[PBE+D3(BJ)] w-aluminium nitride, -1.6% [11-20] uniaxial strain: conduction-band effective mass = 0.36 m0
[DFT-PBE] BaO9Sn3Sr2 (space group P4/mmm), ε_biax = +3% in the (001) plane, all other strains zero (remark: doubtful: the gap is so narrow that the bands may be inverted): conduction-band effective mass = 0.12 m0